DFT results

karelianite (vanadium sesquioxide); LDA; net magnetization 0.42 μB/atom
CdMnSeTe in R3m, uniaxial strain ∥ [0001]: -1%; SCAN (remark: not the ground state); net magnetization 1.25 μB/atom
Cs4CdCo3F12 in C2; r²SCAN; net magnetization 0.15 μB/atom
MnPtPdNi in Pmmm, +1.8% shear strain between [001] and [100]; LDA; net magnetization 1.05 μB/atom
VS2, sheet, +2% biaxial strain in its plane; GGA-PBE; net magnetization 0.33 μB/atom
TiV3O8 in P2/m, +0.5% biaxial strain in the (001) plane; r²SCAN; net magnetization 0.25 μB/atom
CrTaNbC3 in Amm2, spin-polarized, FM; RPBE; net magnetization 0.36 μB/atom
brannerite-type CuV2O6 in C2/m; LAK (remark: not the ground state); net magnetization 0.11 μB/atom